{"compound": "Bi2CMg6", "space_group": "Fm-3m", "method": "HSE", "theoretical band gap [eV]": 0.00}
{"compound": "O7Pb2Rh2", "space_group": "Fd-3m", "method": "SCAN", "density [g/cm³]": 9.26}
{"compound": "CsRuTa2Te3", "space_group": "P21/m", "method": "vdW-DF3-opt2", "volume [Å³/atom]": 29.3}
{"compound": "InO3Sb", "space_group": "Pnma", "method": "r2SCAN+rVV10", "shear modulus [GPa]": 61, "Young's modulus [GPa]": 157}
{"compound": "LiNRu7", "space_group": "Cmc21", "method": "r²SCAN", "shear modulus [GPa]": 146, "Young's modulus [GPa]": 366}
{"compound": "Be2N4VY", "space_group": "I-42m", "method": "r²SCAN", "formation energy [eV/atom]": -1.18}
{"compound": "InOTi3(221) surface", "space_group": "Pm-3m", "method": "r²SCAN", "work function [eV]": 3.91}
{"compound": "α-GeTe", "space_group": "R3m", "method": "r2SCAN+rVV10", "formation energy [eV/atom]": -0.04, "experimental value": "formation enthalpy = -7.8 kcal/mol (298 K)"}
{"compound": "cesium iodate", "space_group": "R3m", "system": "temperature: 300", "method": "r²SCAN", "lattice thermal conductivity in its best direction at 300 K by the Boltzmann equation in r2SCAN [W/(m K)]": 1.10, "mean lattice thermal conductivity with one isotope of each element at 300 K by the Boltzmann equation in r2SCAN [W/(m K)]": 1.08, "share of the heat-carrying phonons' scattering that is by four-phonon collisions at 300 K by the Boltzmann equation in r2SCAN [%]": 19.0, "free path beyond which half of the heat is carried at 300 K by the Boltzmann equation in r2SCAN [nm]": 7.9, "lattice thermal conductivity along a at 300 K by the Boltzmann equation in r2SCAN [W/(m K)]": 1.10, "lattice thermal conductivity along b at 300 K by the Boltzmann equation in r2SCAN [W/(m K)]": 1.10}
{"compound": "IrLiSiTi", "space_group": "F-43m", "system": "temperature: 300", "method": "Boltzmann equation in r2SCAN", "mean lattice thermal conductivity at 300 K by the Boltzmann equation in r2SCAN [W/(m K)]": 20.37, "lattice thermal conductivity in its worst direction at 300 K by the Boltzmann equation in r2SCAN [W/(m K)]": 20.37, "ratio of the best direction's lattice thermal conductivity to the worst's at 300 K by the Boltzmann equation in r2SCAN": 1.00, "mean width of the phonons, as a share of their frequency, at 300 K by the Boltzmann equation in r2SCAN [%]": 0.50, "share of the lattice thermal conductivity that is tunnelling between modes at 300 K by the Boltzmann equation in r2SCAN [%]": 1.00}
{"compound": "C3NbSc2", "space_group": "Immm", "system": "spin-orbit: if heavy", "method": "r²SCAN", "logarithmic mean energy of the phonons that couple [meV]": 35.7, "London penetration depth without defects in r2SCAN, with any correction for spin-orbit coupling [nm]": 49, "coherence length without defects in r2SCAN, with any correction for spin-orbit coupling [nm]": 647, "spread of the superconducting gap over the Fermi surface in r2SCAN, with any correction for spin-orbit coupling [%]": 115, "product of λ and the phonons' mean square energy in r2SCAN, with any correction for spin-orbit coupling [meV²]": 878}
{"compound": "CN2Re3W4", "space_group": "P-6m2", "method": "Meep, on r2SCAN", "wire-grid extinction ratio at 365 nm [dB]": 62.6}